Simulation summary

Within rSCAN, WMo₂ReS₈ in Imm2, orthorhombic (remark: doubtful: it includes the strain energy of another functional's geometry) is found to have a formation enthalpy of -0.80 eV atom⁻¹.
Within PBEsol, the (110) facet of cesium strontium chloride in Cmcm, orthorhombic (4.1 Å thick layer) is found to have a VBM depth below vacuum of 6.45 eV.
The (100) facet of ordered ZnS₀.₆Se₀.₂Te₀.₂ in Imm2, orthorhombic (5.9 Å thick layer) was studied in HSE06, where its calculated bandgap energy equals 2.23 eV.
The (100) facet of Mn₂Au₅ in C2/m, monoclinic (13.5 Å thick layer) was studied in PBEsol, where its average distance from each atom to its closest neighbor equals 2.748 Å, its film thickness measured between the outermost atomic centers equals 12.62 Å and its minimum interatomic distance equals 2.687 Å.